When monoclinic strontium cobalt tungstate in P2₁/c is calculated with HSE06, the calculated least direct gap is 3.36 eV and the calculated band gap with spin-orbit coupling is 3.31 eV.